Calculated properties

Li4Mg24Zn8Hf3O40 in P1 | hybrid DFT (HSE06) | calculated direct band gap: 5.13 eV
YGe in Pnma | DFT (r2SCAN) | average volume per atom: 23 Å³ per atom
BaTi6O12 in I4/m, (110) surface | r2SCAN+U | surface formation energy: 0.8 J/m²
ThFeCoAl in Pmma | DFT (r2SCAN) | average volume per atom: 18 Å³ per atom
BeGaB3O7 in P2_1/m, (111) surface plane | DFT (r2SCAN) | surface formation energy: 1.1 J/m²
pentavanadium octasulfide (V5S8) in P2/m | DFT (r2SCAN) | calculated energy gap: 0.0 eV
RuTaO5 in P2_1/c | DFT (r2SCAN) | largest atomic magnetic moment: 1.07 μ_B | magnetic polarization J: 0.00 T | FM stabilisation energy against the most favourable competing order: -186 meV per magnetic atom
CsHf11Bi3 in C2/m | r2SCAN+rVV10 | shear modulus G: 23 GPa | Young's modulus of elasticity: 60 GPa
Cu2MoO4 in C2/c | r2SCAN+U | enthalpy of formation: -1.3 eV per atom
Co12Pt17 in I-43m | DFT (r2SCAN) | largest atomic magnetic moment: 2.23 μ_B | magnetic polarization J: 0.93 T | modulus of the electron spin polarization P(E_F): 55 % | FM stabilisation energy against the most favourable competing order: 50 meV per magnetic atom
Bi16Te23 in R3m | r2SCAN+rVV10 | elongation ratio of the Wulff shape: 1
Be4HgPo3Te2 in P1 | DFT (r2SCAN) | enthalpy of formation: -0.2 eV per atom
YIr(CN)4 in I4/m | DFT (r2SCAN) | enthalpy of formation: -0.3 eV per atom
Y2ZrN3 in I4/mmm | DFT (r2SCAN) | net magnetic moment μ: 0.0 μB/atom
Tl2ZnB2O5 in P-1 | DFT (r2SCAN) | enthalpy of formation: -1.9 eV per atom
LiHg32Be6MoSe40 in P-4 | r2SCAN+rVV10 | average volume per atom: 27 Å³ per atom
Au3Zn in I4/mmm, (101) surface plane | DFT (r2SCAN) | surface formation energy: 1.0 J/m²
Lu2Hf3Ta2O14 in C2/m | DFT (r2SCAN) | theoretical density: 8.90 g/cm^3 | E_hull (compound itself excluded from the hull): 196 meV atom⁻¹ | E_coh: 7.41 eV per atom
Zr2Ge3 in Pmmn | DFT (r2SCAN) | enthalpy of formation: -0.7 eV per atom
CuAl3PN5 in P2_1 | DFT (r2SCAN) | theoretical density: 4.04 g/cm^3 | E_hull (compound itself excluded from the hull): 16 meV atom⁻¹ | E_coh: 5.31 eV per atom
NiPd4 in I4/mmm | DFT (r2SCAN) | bulk modulus K: 184 GPa
Na2SrTeI2 in I4/mmm | r2SCAN+rVV10 | effective mass of electrons: 0.41 mₑ
lanthanum tantalate (LaTaO4) in C2/c | HSEsol, of the electrons alone, at long wavelengths | refr. index: 2.037 | optical anisotropy Δn: 0.104
LaCu3As2 in P-3m1, (01-12) surface plane | DFT (r2SCAN) | work function φ: 3.9 eV